DFT results

Compound & System & Functional & Result \\
\hline
the reaction CH3CO* → CH3* + CO* on W(110) & - & rev-vdW-DF2 & breaking C–C bond length in the transition state 2.17 Å; TS imaginary mode frequency with a frozen slab (absolute value) 477 1/cm; net atomic Bader charges summed over the adsorbate in the transition state -1.36 e; ZPE correction to the forward barrier -0.10 eV \\
low-cristobalite SiO2(101) (single-silanol coverage: 4.9 nm⁻²) & band of the Si-I stretch of I bonded to Si (mixed with the skeletal bend at SiH2 bonded to I and O; one mode per cell) at the reacting site before the step O-SiH2I* + H2O → O-SiH2(OH)* + HI (earlier: SiH2I2 binds at O-H and loses I as HI), cell area 1.6 nm² & r²SCAN+rVV10 & average interatomic distance in the bonds that stretch 2.470 Å; Cartesian interatomic force constant along the bond 8.1 eV/Å² \\